Relaxed structures from a DFT study of these cases:
- a 2-atom In cluster on bare RuAl(110)
- a single In adatom on bare RuAl(110)
- a 3-atom In cluster on bare RuAl(110)
- a 4-atom In cluster on bare RuAl(110)

They can include metastable forms and reference structures, such as a clean host or a free molecule. Learned potentials proposed many of the starting structures, and made any amorphous part.

A slab (Al32InRu32), relaxed in PBEsol with the first 32 atoms held:
65
Lattice="11.9071 0 0 -5.9535 8.4196 0 0 0 24.8" pbc="T T F"
Al 1.488 0 2
Al 4.465 0 2
Al 7.442 0 2
Al 10.419 0 2
Ru 0 2.105 2
Ru 2.977 2.105 2
Ru 5.954 2.105 2
Ru 8.93 2.105 2
Al -1.488 4.21 2
Al 1.488 4.21 2
Al 4.465 4.21 2
Al 7.442 4.21 2
Ru -2.977 6.315 2
Ru 0 6.315 2
Ru 2.977 6.315 2
Ru 5.954 6.315 2
Ru 0 0 4.105
Ru 2.977 0 4.105
Ru 5.954 0 4.105
Ru 8.93 0 4.105
Al -1.488 2.105 4.105
Al 1.488 2.105 4.105
Al 4.465 2.105 4.105
Al 7.442 2.105 4.105
Ru -2.977 4.21 4.105
Ru 0 4.21 4.105
Ru 2.977 4.21 4.105
Ru 5.954 4.21 4.105
Al -4.465 6.315 4.105
Al -1.488 6.315 4.105
Al 1.488 6.315 4.105
Al 4.465 6.315 4.105
Al 4.466 0 6.183
Al 7.441 0.004 6.182
Al 10.419 0 6.183
Ru -0.002 2.104 6.193
Ru 2.979 2.104 6.192
Ru 5.956 2.107 6.188
Ru 8.929 2.106 6.188
Al -1.497 4.21 6.179
Al 1.489 4.21 6.214
Al 4.473 4.21 6.179
Al 7.442 4.21 6.185
Ru -2.979 6.314 6.188
Ru -0.002 6.316 6.193
Ru 2.979 6.316 6.192
Ru 5.955 6.313 6.188
Al -4.465 8.415 6.182
Ru 5.953 0.004 8.26
Ru 8.93 0.004 8.26
Al 1.489 2.102 8.259
Al 4.474 2.096 8.309
Al 7.442 2.106 8.303
Al 10.41 2.095 8.309
Ru -0.06 4.21 8.298
Ru 3.037 4.21 8.298
Ru 5.958 4.21 8.265
Ru 8.926 4.21 8.266
Al -4.465 6.314 8.303
Al -1.498 6.324 8.309
Al 1.488 6.318 8.259
Al 4.474 6.324 8.309
Ru -2.976 8.415 8.26
Ru 5.954 8.415 8.26
In 1.488 4.21 10.464

A slab (Al32InRu32, net moment 0.4 μB), relaxed in r2SCAN+rVV10 with the first 32 atoms held:
65
Lattice="11.9071 0 0 -5.9535 8.4196 0 0 0 24.8" pbc="T T F"
Al 1.488 0 2
Al 4.465 0 2
Al 7.442 0 2
Al 10.419 0 2
Ru 0 2.105 2
Ru 2.977 2.105 2
Ru 5.954 2.105 2
Ru 8.93 2.105 2
Al -1.488 4.21 2
Al 1.488 4.21 2
Al 4.465 4.21 2
Al 7.442 4.21 2
Ru -2.977 6.315 2
Ru 0 6.315 2
Ru 2.977 6.315 2
Ru 5.954 6.315 2
Ru 0 0 4.105
Ru 2.977 0 4.105
Ru 5.954 0 4.105
Ru 8.93 0 4.105
Al -1.488 2.105 4.105
Al 1.488 2.105 4.105
Al 4.465 2.105 4.105
Al 7.442 2.105 4.105
Ru -2.977 4.21 4.105
Ru 0 4.21 4.105
Ru 2.977 4.21 4.105
Ru 5.954 4.21 4.105
Al -4.465 6.315 4.105
Al -1.488 6.315 4.105
Al 1.488 6.315 4.105
Al 4.465 6.315 4.105
Al 4.465 0 6.19
Al 7.442 0.004 6.189
Al 10.419 0 6.191
Ru -0.003 2.103 6.197
Ru 2.98 2.103 6.197
Ru 5.957 2.107 6.193
Ru 8.927 2.107 6.193
Al -1.498 4.21 6.182
Al 1.489 4.21 6.214
Al 4.475 4.21 6.182
Al 7.442 4.21 6.185
Ru -2.98 6.313 6.193
Ru -0.003 6.317 6.197
Ru 2.98 6.317 6.197
Ru 5.957 6.313 6.193
Al -4.465 8.416 6.189
Al 1.488 2.106 8.248
Al 1.488 6.314 8.248
Ru 5.953 0.003 8.289
Ru 8.931 0.003 8.289
Al 4.476 2.098 8.292
Al 7.442 2.1 8.29
Al 10.408 2.098 8.292
Ru -0.058 4.21 8.317
Ru 3.035 4.21 8.317
Ru 5.965 4.21 8.29
Ru 8.919 4.21 8.29
Al -4.465 6.319 8.29
Al -1.5 6.322 8.292
Al 4.476 6.322 8.292
Ru -2.976 8.417 8.289
Ru 5.953 8.417 8.289
In 1.488 4.21 10.489

A slab (Al32InRu32), relaxed in RPBE with the first 32 atoms held:
65
Lattice="11.9071 0 0 -5.9535 8.4196 0 0 0 24.8" pbc="T T F"
Al 1.488 0 2
Al 4.465 0 2
Al 7.442 0 2
Al 10.419 0 2
Ru 0 2.105 2
Ru 2.977 2.105 2
Ru 5.954 2.105 2
Ru 8.93 2.105 2
Al -1.488 4.21 2
Al 1.488 4.21 2
Al 4.465 4.21 2
Al 7.442 4.21 2
Ru -2.977 6.315 2
Ru 0 6.315 2
Ru 2.977 6.315 2
Ru 5.954 6.315 2
Ru 0 0 4.105
Ru 2.977 0 4.105
Ru 5.954 0 4.105
Ru 8.93 0 4.105
Al -1.488 2.105 4.105
Al 1.488 2.105 4.105
Al 4.465 2.105 4.105
Al 7.442 2.105 4.105
Ru -2.977 4.21 4.105
Ru 0 4.21 4.105
Ru 2.977 4.21 4.105
Ru 5.954 4.21 4.105
Al -4.465 6.315 4.105
Al -1.488 6.315 4.105
Al 1.488 6.315 4.105
Al 4.465 6.315 4.105
Al 4.465 0 6.242
Al 7.442 0.004 6.24
Al 10.419 0 6.242
Ru -0.002 2.105 6.244
Ru 2.979 2.105 6.244
Ru 5.955 2.106 6.24
Ru 8.929 2.106 6.24
Al -1.495 4.21 6.24
Al 4.471 4.21 6.24
Al 7.442 4.21 6.241
Ru -2.978 6.314 6.24
Ru -0.002 6.315 6.245
Ru 2.979 6.315 6.244
Ru 5.955 6.314 6.24
Al -4.465 8.416 6.24
Al 1.488 4.21 6.269
Ru 5.954 0.002 8.381
Ru 8.93 0.001 8.381
Al 1.488 2.108 8.357
Al 4.476 2.099 8.407
Al 7.442 2.103 8.403
Al 10.408 2.098 8.407
Ru -0.047 4.21 8.427
Ru 3.023 4.21 8.427
Ru 5.961 4.21 8.386
Ru 8.923 4.21 8.386
Al -4.465 6.317 8.403
Al -1.499 6.321 8.407
Al 1.488 6.311 8.357
Al 4.476 6.321 8.407
Ru -5.953 8.418 8.381
Ru -2.978 8.418 8.381
In 1.488 4.21 10.709

A slab (Al32In2Ru32), relaxed in PBEsol with the first 32 atoms held:
66
Lattice="11.9071 0 0 -5.9535 8.4196 0 0 0 24.8" pbc="T T F"
Al 1.488 0 2
Al 4.465 0 2
Al 7.442 0 2
Al 10.419 0 2
Ru 0 2.105 2
Ru 2.977 2.105 2
Ru 5.954 2.105 2
Ru 8.93 2.105 2
Al -1.488 4.21 2
Al 1.488 4.21 2
Al 4.465 4.21 2
Al 7.442 4.21 2
Ru -2.977 6.315 2
Ru 0 6.315 2
Ru 2.977 6.315 2
Ru 5.954 6.315 2
Ru 0 0 4.105
Ru 2.977 0 4.105
Ru 5.954 0 4.105
Ru 8.93 0 4.105
Al -1.488 2.105 4.105
Al 1.488 2.105 4.105
Al 4.465 2.105 4.105
Al 7.442 2.105 4.105
Ru -2.977 4.21 4.105
Ru 0 4.21 4.105
Ru 2.977 4.21 4.105
Ru 5.954 4.21 4.105
Al -4.465 6.315 4.105
Al -1.488 6.315 4.105
Al 1.488 6.315 4.105
Al 4.465 6.315 4.105
Al 1.483 0.003 6.181
Al 10.424 0.003 6.181
Ru 0 2.113 6.188
Ru 2.971 2.1 6.189
Ru 5.954 2.111 6.193
Ru 8.936 2.1 6.189
Al -1.49 4.21 6.181
Al 1.49 4.21 6.181
Al 4.444 4.21 6.208
Al 7.463 4.21 6.208
Ru -2.971 6.32 6.189
Ru 0 6.307 6.188
Ru 2.971 6.32 6.189
Ru 5.954 6.309 6.194
Al -1.483 8.417 6.181
Al 1.483 8.417 6.181
Ru 0 0 8.263
Ru 2.977 0 8.253
Ru 5.954 0 8.263
Ru 8.93 0 8.252
Al -1.479 2.096 8.313
Al 1.478 2.096 8.313
Al 4.449 2.094 8.261
Al 7.458 2.095 8.261
Ru -2.921 4.21 8.334
Ru 0 4.21 8.255
Ru 2.921 4.21 8.334
Ru 5.954 4.21 8.303
Al -4.449 6.326 8.261
Al -1.478 6.324 8.313
Al 1.479 6.323 8.313
Al 4.449 6.325 8.261
In 4.353 4.21 10.525
In 7.555 4.21 10.525

A slab (Al32In2Ru32), relaxed in PBEsol with the first 32 atoms held:
66
Lattice="11.9071 0 0 -5.9535 8.4196 0 0 0 24.8" pbc="T T F"
Al 1.488 0 2
Al 4.465 0 2
Al 7.442 0 2
Al 10.419 0 2
Ru 0 2.105 2
Ru 2.977 2.105 2
Ru 5.954 2.105 2
Ru 8.93 2.105 2
Al -1.488 4.21 2
Al 1.488 4.21 2
Al 4.465 4.21 2
Al 7.442 4.21 2
Ru -2.977 6.315 2
Ru 0 6.315 2
Ru 2.977 6.315 2
Ru 5.954 6.315 2
Ru 0 0 4.105
Ru 2.977 0 4.105
Ru 5.954 0 4.105
Ru 8.93 0 4.105
Al -1.488 2.105 4.105
Al 1.488 2.105 4.105
Al 4.465 2.105 4.105
Al 7.442 2.105 4.105
Ru -2.977 4.21 4.105
Ru 0 4.21 4.105
Ru 2.977 4.21 4.105
Ru 5.954 4.21 4.105
Al -4.465 6.315 4.105
Al -1.488 6.315 4.105
Al 1.488 6.315 4.105
Al 4.465 6.315 4.105
Al 10.419 0.005 6.182
Ru -0.003 2.105 6.188
Ru 2.965 2.105 6.191
Ru 5.965 2.104 6.191
Ru 8.933 2.105 6.188
Al -1.488 4.205 6.182
Al 1.478 4.213 6.175
Al 4.465 4.212 6.205
Al 7.453 4.213 6.175
Ru -2.975 6.313 6.195
Ru -0.002 6.313 6.195
Ru 2.979 6.316 6.194
Ru 5.951 6.317 6.195
Al -4.476 8.417 6.176
Al -1.489 8.417 6.204
Al 1.499 8.417 6.176
Al 4.465 2.105 8.195
Ru 8.934 0.003 8.263
Ru 11.902 0.003 8.262
Al -1.488 2.105 8.309
Al 1.472 2.103 8.324
Al 7.458 2.105 8.324
Ru -2.973 4.207 8.261
Ru -0.003 4.206 8.262
Ru 2.919 4.214 8.288
Ru 6.011 4.215 8.286
Al -4.465 6.316 8.323
Al -1.488 6.314 8.279
Al 1.489 6.315 8.321
Al 4.464 6.314 8.279
Ru -3.033 8.414 8.287
Ru 0.057 8.414 8.287
In 4.467 0.142 10.456
In 4.468 4.069 10.455

A slab (Al32In2Ru32), relaxed in PBEsol with the first 32 atoms held:
66
Lattice="11.9071 0 0 -5.9535 8.4196 0 0 0 24.8" pbc="T T F"
Al 1.488 0 2
Al 4.465 0 2
Al 7.442 0 2
Al 10.419 0 2
Ru 0 2.105 2
Ru 2.977 2.105 2
Ru 5.954 2.105 2
Ru 8.93 2.105 2
Al -1.488 4.21 2
Al 1.488 4.21 2
Al 4.465 4.21 2
Al 7.442 4.21 2
Ru -2.977 6.315 2
Ru 0 6.315 2
Ru 2.977 6.315 2
Ru 5.954 6.315 2
Ru 0 0 4.105
Ru 2.977 0 4.105
Ru 5.954 0 4.105
Ru 8.93 0 4.105
Al -1.488 2.105 4.105
Al 1.488 2.105 4.105
Al 4.465 2.105 4.105
Al 7.442 2.105 4.105
Ru -2.977 4.21 4.105
Ru 0 4.21 4.105
Ru 2.977 4.21 4.105
Ru 5.954 4.21 4.105
Al -4.465 6.315 4.105
Al -1.488 6.315 4.105
Al 1.488 6.315 4.105
Al 4.465 6.315 4.105
Al 1.487 0 6.183
Al 4.467 0 6.181
Al 7.421 0 6.209
Al 10.439 0 6.209
Ru 0.005 2.11 6.189
Ru 2.977 2.097 6.187
Ru 5.948 2.11 6.189
Ru 8.931 2.1 6.193
Al -1.493 4.213 6.181
Al 1.494 4.207 6.18
Al 4.46 4.207 6.181
Al 7.447 4.213 6.18
Ru -2.976 6.322 6.187
Ru -0.005 6.31 6.189
Ru 2.977 6.32 6.193
Ru 5.959 6.31 6.189
Ru 0.055 0 8.337
Ru 2.98 0 8.255
Ru 5.896 0 8.334
Ru 8.927 0 8.304
Al -1.473 2.116 8.26
Al 1.5 2.111 8.313
Al 4.456 2.117 8.313
Al 7.425 2.114 8.26
Ru 0.002 4.209 8.251
Ru 2.975 4.21 8.262
Ru 5.956 4.211 8.251
Ru 8.928 4.21 8.262
Al -4.454 6.309 8.313
Al -1.498 6.303 8.313
Al 1.472 6.306 8.26
Al 4.481 6.303 8.26
In 7.328 0.001 10.525
In 10.526 0 10.524

A slab (Al32In2Ru32, net moment 1.2 μB), relaxed in r2SCAN+rVV10 with the first 32 atoms held:
66
Lattice="11.9071 0 0 -5.9535 8.4196 0 0 0 24.8" pbc="T T F"
Al 1.488 0 2
Al 4.465 0 2
Al 7.442 0 2
Al 10.419 0 2
Ru 0 2.105 2
Ru 2.977 2.105 2
Ru 5.954 2.105 2
Ru 8.93 2.105 2
Al -1.488 4.21 2
Al 1.488 4.21 2
Al 4.465 4.21 2
Al 7.442 4.21 2
Ru -2.977 6.315 2
Ru 0 6.315 2
Ru 2.977 6.315 2
Ru 5.954 6.315 2
Ru 0 0 4.105
Ru 2.977 0 4.105
Ru 5.954 0 4.105
Ru 8.93 0 4.105
Al -1.488 2.105 4.105
Al 1.488 2.105 4.105
Al 4.465 2.105 4.105
Al 7.442 2.105 4.105
Ru -2.977 4.21 4.105
Ru 0 4.21 4.105
Ru 2.977 4.21 4.105
Ru 5.954 4.21 4.105
Al -4.465 6.315 4.105
Al -1.488 6.315 4.105
Al 1.488 6.315 4.105
Al 4.465 6.315 4.105
Al 1.488 0 6.183
Al 4.466 0 6.182
Al 7.419 0 6.211
Al 10.442 0 6.21
Ru 0.006 2.111 6.193
Ru 2.977 2.099 6.189
Ru 5.948 2.111 6.193
Ru 8.93 2.102 6.199
Al -1.493 4.213 6.189
Al 1.493 4.207 6.188
Al 4.461 4.207 6.188
Al 7.446 4.213 6.188
Ru -2.977 6.321 6.19
Ru -0.006 6.309 6.193
Ru 2.977 6.318 6.199
Ru 5.959 6.309 6.193
Al -1.47 2.11 8.249
Al 7.423 2.108 8.248
Al 1.47 6.311 8.249
Al 4.483 6.31 8.249
Ru 2.978 0 8.275
Ru 8.931 0 8.319
Al 1.5 2.112 8.294
Al 4.454 2.115 8.294
Ru 0.001 4.21 8.283
Ru 2.976 4.212 8.29
Ru 5.955 4.21 8.283
Ru 8.929 4.208 8.29
Al -4.453 6.308 8.294
Al -1.5 6.305 8.294
Ru 0.058 0 8.355
Ru 5.893 0 8.355
In 7.335 0 10.542
In 10.524 0 10.542

A slab (Al32In2Ru32), relaxed in RPBE with the first 32 atoms held:
66
Lattice="11.9071 0 0 -5.9535 8.4196 0 0 0 24.8" pbc="T T F"
Al 1.488 0 2
Al 4.465 0 2
Al 7.442 0 2
Al 10.419 0 2
Ru 0 2.105 2
Ru 2.977 2.105 2
Ru 5.954 2.105 2
Ru 8.93 2.105 2
Al -1.488 4.21 2
Al 1.488 4.21 2
Al 4.465 4.21 2
Al 7.442 4.21 2
Ru -2.977 6.315 2
Ru 0 6.315 2
Ru 2.977 6.315 2
Ru 5.954 6.315 2
Ru 0 0 4.105
Ru 2.977 0 4.105
Ru 5.954 0 4.105
Ru 8.93 0 4.105
Al -1.488 2.105 4.105
Al 1.488 2.105 4.105
Al 4.465 2.105 4.105
Al 7.442 2.105 4.105
Ru -2.977 4.21 4.105
Ru 0 4.21 4.105
Ru 2.977 4.21 4.105
Ru 5.954 4.21 4.105
Al -4.465 6.315 4.105
Al -1.488 6.315 4.105
Al 1.488 6.315 4.105
Al 4.465 6.315 4.105
Al 1.484 0 6.237
Al 4.47 0 6.237
Ru 0.004 2.11 6.242
Ru 2.977 2.098 6.239
Ru 5.949 2.11 6.242
Ru 8.93 2.097 6.246
Al -1.496 4.212 6.24
Al 1.496 4.208 6.239
Al 4.458 4.208 6.24
Al 7.449 4.212 6.239
Ru -2.977 6.322 6.239
Ru -0.004 6.31 6.243
Ru 2.977 6.323 6.246
Ru 5.958 6.31 6.242
Al 7.423 0 6.268
Al 10.438 0 6.268
Ru 2.978 0 8.368
Ru 8.931 0 8.436
Al -1.472 2.107 8.361
Al 1.501 2.114 8.411
Al 4.453 2.116 8.412
Al 7.425 2.106 8.36
Ru 0.001 4.21 8.369
Ru 2.976 4.216 8.386
Ru 5.954 4.21 8.369
Ru 8.93 4.204 8.386
Al -4.452 6.306 8.412
Al -1.5 6.304 8.412
Al 1.472 6.314 8.36
Al 4.482 6.313 8.361
Ru 0.053 0 8.465
Ru 5.899 0 8.465
In 7.292 0 10.765
In 10.568 0 10.765

A slab (Al32In3Ru32), relaxed in PBEsol with the first 32 atoms held:
67
Lattice="11.9071 0 0 -5.9535 8.4196 0 0 0 24.8" pbc="T T F"
Al 1.488 0 2
Al 4.465 0 2
Al 7.442 0 2
Al 10.419 0 2
Ru 0 2.105 2
Ru 2.977 2.105 2
Ru 5.954 2.105 2
Ru 8.93 2.105 2
Al -1.488 4.21 2
Al 1.488 4.21 2
Al 4.465 4.21 2
Al 7.442 4.21 2
Ru -2.977 6.315 2
Ru 0 6.315 2
Ru 2.977 6.315 2
Ru 5.954 6.315 2
Ru 0 0 4.105
Ru 2.977 0 4.105
Ru 5.954 0 4.105
Ru 8.93 0 4.105
Al -1.488 2.105 4.105
Al 1.488 2.105 4.105
Al 4.465 2.105 4.105
Al 7.442 2.105 4.105
Ru -2.977 4.21 4.105
Ru 0 4.21 4.105
Ru 2.977 4.21 4.105
Ru 5.954 4.21 4.105
Al -4.465 6.315 4.105
Al -1.488 6.315 4.105
Al 1.488 6.315 4.105
Al 4.465 6.315 4.105
Al 1.488 0 6.183
Al 4.45 0 6.212
Al 7.442 0 6.194
Al 10.434 0 6.212
Ru 0.005 2.106 6.189
Ru 2.972 2.106 6.189
Ru 5.95 2.103 6.189
Ru 8.934 2.103 6.189
Al -1.488 4.21 6.177
Al 1.488 4.209 6.183
Al 4.465 4.21 6.177
Al 7.442 4.211 6.183
Ru -2.982 6.314 6.189
Ru -0.004 6.317 6.189
Ru 2.981 6.317 6.189
Ru 5.959 6.314 6.189
Ru 0.048 0 8.335
Ru 2.929 0 8.335
Ru 5.967 0 8.321
Ru 8.917 0 8.321
Al -1.472 2.108 8.263
Al 1.488 2.124 8.327
Al 4.449 2.108 8.263
Al 7.442 2.133 8.26
Ru -2.968 4.207 8.257
Ru -0.008 4.212 8.257
Ru 2.985 4.213 8.255
Ru 5.945 4.207 8.256
Al -1.505 6.312 8.263
Al 1.488 6.287 8.26
Al 4.482 6.312 8.263
Al 7.442 6.296 8.327
In 4.325 0 10.548
In 10.559 0 10.548
In 7.442 0 10.568

A slab (Al32In3Ru32), relaxed in PBEsol with the first 32 atoms held:
67
Lattice="11.9071 0 0 -5.9535 8.4196 0 0 0 24.8" pbc="T T F"
Al 1.488 0 2
Al 4.465 0 2
Al 7.442 0 2
Al 10.419 0 2
Ru 0 2.105 2
Ru 2.977 2.105 2
Ru 5.954 2.105 2
Ru 8.93 2.105 2
Al -1.488 4.21 2
Al 1.488 4.21 2
Al 4.465 4.21 2
Al 7.442 4.21 2
Ru -2.977 6.315 2
Ru 0 6.315 2
Ru 2.977 6.315 2
Ru 5.954 6.315 2
Ru 0 0 4.105
Ru 2.977 0 4.105
Ru 5.954 0 4.105
Ru 8.93 0 4.105
Al -1.488 2.105 4.105
Al 1.488 2.105 4.105
Al 4.465 2.105 4.105
Al 7.442 2.105 4.105
Ru -2.977 4.21 4.105
Ru 0 4.21 4.105
Ru 2.977 4.21 4.105
Ru 5.954 4.21 4.105
Al -4.465 6.315 4.105
Al -1.488 6.315 4.105
Al 1.488 6.315 4.105
Al 4.465 6.315 4.105
Al 1.484 0 6.226
Al 4.492 0 6.152
Al 7.415 0 6.152
Al 10.424 0 6.226
Ru 0 2.098 6.201
Ru 2.984 2.103 6.194
Ru 5.954 2.112 6.184
Ru 8.923 2.102 6.194
Al -1.488 4.208 6.181
Al 1.488 4.208 6.181
Al 4.466 4.211 6.181
Al 7.441 4.211 6.181
Ru -2.97 6.317 6.194
Ru 0 6.307 6.184
Ru 2.97 6.317 6.194
Ru 5.954 6.322 6.202
Ru 3.088 -0.001 8.271
Ru 5.953 0 8.264
Ru 8.819 -0.001 8.271
Al 1.512 2.1 8.273
Al 4.49 2.131 8.315
Al 7.417 2.13 8.315
Al 10.395 2.1 8.273
Ru -2.978 4.21 8.253
Ru 0 4.189 8.261
Ru 2.978 4.211 8.253
Ru 5.954 4.231 8.261
Al -4.442 6.323 8.274
Al -1.464 6.288 8.315
Al 1.464 6.289 8.315
Al 4.443 6.322 8.275
Ru 0 0.002 8.416
In 1.808 0.011 10.499
In 10.099 0.012 10.499
In 0 0.162 12.78

A slab (Al32In3Ru32, net moment 1.6 μB), relaxed in r2SCAN+rVV10 with the first 32 atoms held:
67
Lattice="11.9071 0 0 -5.9535 8.4196 0 0 0 24.8" pbc="T T F"
Al 1.488 0 2
Al 4.465 0 2
Al 7.442 0 2
Al 10.419 0 2
Ru 0 2.105 2
Ru 2.977 2.105 2
Ru 5.954 2.105 2
Ru 8.93 2.105 2
Al -1.488 4.21 2
Al 1.488 4.21 2
Al 4.465 4.21 2
Al 7.442 4.21 2
Ru -2.977 6.315 2
Ru 0 6.315 2
Ru 2.977 6.315 2
Ru 5.954 6.315 2
Ru 0 0 4.105
Ru 2.977 0 4.105
Ru 5.954 0 4.105
Ru 8.93 0 4.105
Al -1.488 2.105 4.105
Al 1.488 2.105 4.105
Al 4.465 2.105 4.105
Al 7.442 2.105 4.105
Ru -2.977 4.21 4.105
Ru 0 4.21 4.105
Ru 2.977 4.21 4.105
Ru 5.954 4.21 4.105
Al -4.465 6.315 4.105
Al -1.488 6.315 4.105
Al 1.488 6.315 4.105
Al 4.465 6.315 4.105
Al 1.488 0 6.182
Al 4.449 0 6.212
Al 7.442 0 6.197
Al 10.435 0 6.212
Ru 0.005 2.107 6.192
Ru 2.972 2.107 6.192
Ru 5.95 2.104 6.194
Ru 8.934 2.104 6.194
Al -1.488 4.21 6.185
Al 1.488 4.21 6.191
Al 4.465 4.21 6.185
Al 7.442 4.21 6.191
Ru -2.982 6.312 6.192
Ru -0.004 6.316 6.194
Ru 2.98 6.316 6.194
Ru 5.959 6.312 6.192
Al -1.469 2.104 8.25
Al 4.446 2.104 8.25
Al 7.442 2.127 8.246
Al -1.508 6.316 8.25
Al 1.488 6.293 8.246
Al 4.485 6.316 8.25
Ru 5.962 0 8.338
Ru 8.922 0 8.338
Al 1.488 2.125 8.304
Ru -2.969 4.205 8.284
Ru -0.008 4.215 8.284
Ru 2.985 4.215 8.284
Ru 5.945 4.205 8.284
Al 7.442 6.295 8.304
Ru 0.051 0 8.351
Ru 2.926 0 8.351
In 4.321 0 10.565
In 7.442 0 10.574
In 10.563 0 10.565

A slab (Al32In3Ru32), relaxed in RPBE with the first 32 atoms held:
67
Lattice="11.9071 0 0 -5.9535 8.4196 0 0 0 24.8" pbc="T T F"
Al 1.488 0 2
Al 4.465 0 2
Al 7.442 0 2
Al 10.419 0 2
Ru 0 2.105 2
Ru 2.977 2.105 2
Ru 5.954 2.105 2
Ru 8.93 2.105 2
Al -1.488 4.21 2
Al 1.488 4.21 2
Al 4.465 4.21 2
Al 7.442 4.21 2
Ru -2.977 6.315 2
Ru 0 6.315 2
Ru 2.977 6.315 2
Ru 5.954 6.315 2
Ru 0 0 4.105
Ru 2.977 0 4.105
Ru 5.954 0 4.105
Ru 8.93 0 4.105
Al -1.488 2.105 4.105
Al 1.488 2.105 4.105
Al 4.465 2.105 4.105
Al 7.442 2.105 4.105
Ru -2.977 4.21 4.105
Ru 0 4.21 4.105
Ru 2.977 4.21 4.105
Ru 5.954 4.21 4.105
Al -4.465 6.315 4.105
Al -1.488 6.315 4.105
Al 1.488 6.315 4.105
Al 4.465 6.315 4.105
Al 1.488 0 6.238
Ru 0.004 2.104 6.242
Ru 2.973 2.105 6.242
Ru 5.952 2.102 6.241
Ru 8.932 2.102 6.241
Al -1.488 4.21 6.235
Al 1.488 4.209 6.242
Al 4.465 4.21 6.235
Al 7.442 4.21 6.242
Ru -2.981 6.315 6.242
Ru -0.002 6.318 6.241
Ru 2.979 6.318 6.241
Ru 5.958 6.315 6.242
Al 4.455 0 6.27
Al 7.442 0 6.259
Al 10.429 0 6.27
Al -1.472 2.1 8.363
Al 1.488 2.128 8.423
Al 4.449 2.1 8.363
Al 7.442 2.122 8.361
Ru -2.967 4.204 8.375
Ru -0.01 4.216 8.375
Ru 2.987 4.216 8.375
Ru 5.944 4.204 8.375
Al -1.505 6.32 8.363
Al 1.488 6.298 8.361
Al 4.482 6.32 8.363
Al 7.442 6.291 8.423
Ru 0.049 0 8.454
Ru 2.928 0 8.454
Ru 5.962 0 8.453
Ru 8.922 0 8.454
In 4.242 0 10.797
In 7.442 0 10.792
In 10.642 0 10.797

A slab (Al32In3Ru32, net moment 0.9 μB), relaxed in r2SCAN+rVV10 with the first 32 atoms held:
67
Lattice="11.9071 0 0 -5.9535 8.4196 0 0 0 24.8" pbc="T T F"
Al 1.488 0 2
Al 4.465 0 2
Al 7.442 0 2
Al 10.419 0 2
Ru 0 2.105 2
Ru 2.977 2.105 2
Ru 5.954 2.105 2
Ru 8.93 2.105 2
Al -1.488 4.21 2
Al 1.488 4.21 2
Al 4.465 4.21 2
Al 7.442 4.21 2
Ru -2.977 6.315 2
Ru 0 6.315 2
Ru 2.977 6.315 2
Ru 5.954 6.315 2
Ru 0 0 4.105
Ru 2.977 0 4.105
Ru 5.954 0 4.105
Ru 8.93 0 4.105
Al -1.488 2.105 4.105
Al 1.488 2.105 4.105
Al 4.465 2.105 4.105
Al 7.442 2.105 4.105
Ru -2.977 4.21 4.105
Ru 0 4.21 4.105
Ru 2.977 4.21 4.105
Ru 5.954 4.21 4.105
Al -4.465 6.315 4.105
Al -1.488 6.315 4.105
Al 1.488 6.315 4.105
Al 4.465 6.315 4.105
Al 1.483 0 6.226
Al 4.495 0 6.152
Al 7.413 0 6.152
Al 10.424 0 6.226
Ru 0 2.099 6.207
Ru 2.985 2.104 6.198
Ru 5.954 2.113 6.188
Ru 8.923 2.104 6.198
Al -1.488 4.208 6.188
Al 1.488 4.208 6.188
Al 4.466 4.212 6.188
Al 7.441 4.212 6.188
Ru -2.97 6.316 6.198
Ru 0 6.307 6.188
Ru 2.97 6.316 6.198
Ru 5.954 6.321 6.208
Ru 3.095 -0.001 8.284
Ru 5.954 0 8.292
Ru 8.812 -0.001 8.284
Al 1.514 2.094 8.26
Al 4.492 2.133 8.297
Al 7.415 2.133 8.297
Al 10.394 2.094 8.26
Ru -2.978 4.211 8.284
Ru 0 4.187 8.29
Ru 2.978 4.211 8.284
Ru 5.954 4.233 8.289
Al -4.441 6.329 8.263
Al -1.462 6.286 8.298
Al 1.462 6.286 8.298
Al 4.442 6.329 8.263
Ru 0 0.003 8.438
In 1.815 0.014 10.513
In 10.092 0.014 10.513
In 0 0.192 12.793

A slab (Al32In3Ru32), relaxed in RPBE with the first 32 atoms held:
67
Lattice="11.9071 0 0 -5.9535 8.4196 0 0 0 24.8" pbc="T T F"
Al 1.488 0 2
Al 4.465 0 2
Al 7.442 0 2
Al 10.419 0 2
Ru 0 2.105 2
Ru 2.977 2.105 2
Ru 5.954 2.105 2
Ru 8.93 2.105 2
Al -1.488 4.21 2
Al 1.488 4.21 2
Al 4.465 4.21 2
Al 7.442 4.21 2
Ru -2.977 6.315 2
Ru 0 6.315 2
Ru 2.977 6.315 2
Ru 5.954 6.315 2
Ru 0 0 4.105
Ru 2.977 0 4.105
Ru 5.954 0 4.105
Ru 8.93 0 4.105
Al -1.488 2.105 4.105
Al 1.488 2.105 4.105
Al 4.465 2.105 4.105
Al 7.442 2.105 4.105
Ru -2.977 4.21 4.105
Ru 0 4.21 4.105
Ru 2.977 4.21 4.105
Ru 5.954 4.21 4.105
Al -4.465 6.315 4.105
Al -1.488 6.315 4.105
Al 1.488 6.315 4.105
Al 4.465 6.315 4.105
Al 4.483 0 6.215
Al 7.424 0 6.215
Ru 2.983 2.103 6.245
Ru 5.954 2.111 6.237
Ru 8.924 2.103 6.245
Al -1.488 4.209 6.24
Al 1.487 4.209 6.24
Al 4.466 4.211 6.239
Al 7.441 4.211 6.239
Ru -2.971 6.316 6.246
Ru 0 6.309 6.237
Ru 2.971 6.316 6.246
Al 1.489 0 6.281
Al 10.418 0 6.281
Ru 0 2.098 6.252
Ru 5.954 6.322 6.252
Ru 3.073 0.001 8.416
Ru 5.954 0 8.381
Ru 8.834 0 8.416
Al 1.514 2.094 8.37
Al 4.49 2.13 8.414
Al 7.417 2.13 8.414
Al 10.394 2.094 8.37
Ru -2.977 4.21 8.374
Ru 0 4.186 8.382
Ru 2.977 4.211 8.374
Ru 5.954 4.234 8.382
Al -4.441 6.328 8.371
Al -1.464 6.291 8.415
Al 1.464 6.291 8.415
Al 4.441 6.328 8.371
Ru 0 0.002 8.52
In -4.157 8.418 10.729
In 4.157 8.418 10.729
In 5.953 8.405 13.231
